First-principles data

DFT-HSE06 run on Zr₃Fe₂Rh (space group No. 123), neutral vacancy on the zirconium sublattice (V_Zr) (next to 8 Fe and 6 Zr), 24-atom supercell, elemental reference states (remark: doubtful: it includes the strain energy of another functional's geometry) finished: formation enthalpy = 1.62 eV
r²SCAN+SOC run on YPt2Cu (space group P4/mmm), neutral Cu vacancy, 32-atom cell, from the pure elements (remark: doubtful: it includes the strain energy of another functional's geometry) finished: formation enthalpy = 0.79 eV
DFT-r2SCAN run on TaRu₅Al₄ (space group No. 2), neutral aluminum on the ruthenium site (Al_Ru) (next to 6 Al, 6 Ru and 2 Ta), 30-atom supercell, elemental reference states finished: formation enthalpy = 0.55 eV
vdW-DF2 run on MgPt₆Bi (space group No. 123), neutral magnesium interstitial (Mgᵢ), 32-atom supercell, elemental reference states (remark: doubtful: it includes the strain energy of another functional's geometry) finished: formation enthalpy = 4.85 eV
MACE-MPA-0 (machine-learned potential) run on Cd2SnO4 (space group Pbam), neutral Sn vacancy, 28-atom cell, from the pure elements finished: formation enthalpy = 10.35 eV
DFT-PBEsol run on CaPtPdGa2 (space group P4/nmm), neutral Ga-on-Ca antisite, 30-atom cell, from the pure elements finished: formation enthalpy = 2.30 eV
OFR2 run on SrZnGa₂Sn (space group No. 44), neutral tin interstitial (Snᵢ), 25-atom supercell, elemental reference states (remark: doubtful: it includes the strain energy of another functional's geometry) finished: formation enthalpy = 2.82 eV
DFT-HSE06 run on La2CdZnAs2O2 (space group P-4m2), neutral As-on-Zn antisite, 32-atom cell, from the pure elements (remark: doubtful: it includes the strain energy of another functional's geometry) finished: formation enthalpy = 2.80 eV
r²SCAN+SOC run on La₅Pd₂Au (space group No. 140), neutral vacancy on the palladium sublattice (V_Pd), 32-atom supercell, elemental reference states (remark: doubtful: it includes the strain energy of another functional's geometry) finished: formation enthalpy = 2.21 eV
DFT-PBEsol run on CuIn₂ (space group No. 142), neutral copper on the indium site (Cu_In) (10-fold site), 24-atom supercell, In-rich conditions finished: formation enthalpy = 0.96 eV
DFT-PBEsol run on Zr5ZnSb3 (space group P63/mcm), neutral Zr vacancy (8-fold site), 36-atom cell, from the pure elements finished: formation enthalpy = 1.89 eV
DFT-HSE06 run on Ba2Ir3AgSn4 (space group P-4m2), neutral Ba vacancy, 30-atom cell, from the pure elements (remark: doubtful: it includes the strain energy of another functional's geometry) finished: formation enthalpy = 3.64 eV
DFT (LDA) run on double perovskite Cs₂NaBiF₆, neutral vacancy on the fluorine sublattice (V_F), 30-atom supercell, elemental reference states (remark: doubtful: it includes the strain energy of another functional's geometry) finished: formation enthalpy = 5.52 eV
PET-OMat-S (machine-learned potential) run on UIr2Si2 (space group I4/mmm), neutral U vacancy, 30-atom cell, from the pure elements finished: formation enthalpy = 2.73 eV
DFT-r2SCAN run on ordered InAs₀.₈₇₅Sb₀.₁₂₅ (space group No. 146), neutral vacancy on the indium sublattice (V_In) (site 4 of 4), 32-atom supercell, elemental reference states finished: formation enthalpy = 2.24 eV
DFT-r2SCAN run on beryllium oxide (space group No. 176), neutral helium interstitial (Heᵢ), 36-atom supercell, Be-rich conditions finished: formation enthalpy = 0.34 eV
DFT (LDA) run on YIn₃N₄ (space group No. 221), neutral indium on the yttrium site (In_Y), 32-atom supercell, elemental reference states (remark: doubtful: it includes the strain energy of another functional's geometry) finished: formation enthalpy = 3.79 eV
DFT-PBEsol run on Al6PAs5 (space group C222), neutral P-on-Al antisite (next to 3 As and 1 P), 48-atom cell, from the pure elements finished: formation enthalpy = 2.65 eV
r²SCAN-L run on Al₃BN₂P₂ (space group No. 156), neutral boron on the aluminum site (B_Al) (site 2 of 3), 32-atom supercell, elemental reference states (remark: doubtful: it includes the strain energy of another functional's geometry) finished: formation enthalpy = 3.75 eV
AM05 run on Cd7HgSe7Te (space group Cm), neutral Se vacancy (site 7 of 7), 32-atom cell, from the pure elements (remark: doubtful: it includes the strain energy of another functional's geometry) finished: formation enthalpy = 3.18 eV
DFT-HSE06 run on V₃RuRh₄ (space group No. 38), neutral vacancy on the vanadium sublattice (v_V) (site 1 of 3), 32-atom supercell, elemental reference states (remark: doubtful: it includes the strain energy of another functional's geometry) finished: formation enthalpy = 0.37 eV
DFT (LDA) run on Tl₂SnTe₅ (space group No. 69), neutral tellurium on the thallium site (Te_Tl) (next to 12 Te and 2 Tl), 32-atom supercell, elemental reference states (remark: doubtful: it includes the strain energy of another functional's geometry) finished: formation enthalpy = 1.57 eV
DFT-r2SCAN run on HfAgZn (space group No. 189), neutral vacancy on the silver sublattice (V_Ag) (next to 2 Ag, 6 Hf and 3 Zn), 27-atom supercell, elemental reference states finished: formation enthalpy = 1.39 eV
DFT-HSE06 run on TaNb3As2P2 (space group C2), neutral As vacancy (site 2 of 2), 32-atom cell, from the pure elements (remark: doubtful: it includes the strain energy of another functional's geometry) finished: formation enthalpy = 4.45 eV
DFT-PBEsol run on Pt₄Sn (space group No. 15), neutral platinum on the tin site (Pt_Sn), 30-atom supercell, Pt-rich conditions finished: formation enthalpy = 0.66 eV
rVV10 run on Ge₂Sb₄STe₇ (space group No. 8), neutral vacancy on the antimony sublattice (V_Sb) (site 2 of 4), 42-atom supercell, elemental reference states finished: formation enthalpy = 1.18 eV
DFT-r2SCAN run on ordered Hf₂In₀.₅Ga₀.₅ (space group No. 124), neutral vacancy on the hafnium sublattice (V_Hf), 24-atom supercell, elemental reference states finished: formation enthalpy = 2.96 eV
DFT (LDA) run on Cd5ZnSe6 (space group P3m1), neutral Se interstitial, 36-atom cell, from the pure elements (remark: doubtful: it includes the strain energy of another functional's geometry) finished: formation enthalpy = 0.47 eV
DFT (LDA) run on Sc₂Ga₂Al (space group No. 127), neutral vacancy on the aluminum sublattice (V_Al), 30-atom supercell, elemental reference states (remark: doubtful: it includes the strain energy of another functional's geometry) finished: formation enthalpy = 2.26 eV
DFT-HSE06 run on La₄YLuO₉ (space group No. 8), neutral oxygen interstitial (Oᵢ), 30-atom supercell, elemental reference states finished: formation enthalpy = 0.87 eV
DFT-r2SCAN run on La₃Y₂LuO₉ (space group No. 156), neutral vacancy on the oxygen sublattice (V_O) (next to 4 La), 45-atom supercell, elemental reference states finished: formation enthalpy = 6.83 eV
PBEsol+D3 run on In₃Ga₂Al₂Sb₇ (space group No. 8), neutral vacancy on the indium sublattice (V_In) (site 2 of 3), 42-atom supercell, elemental reference states (remark: doubtful: it includes the strain energy of another functional's geometry) finished: formation enthalpy = 2.11 eV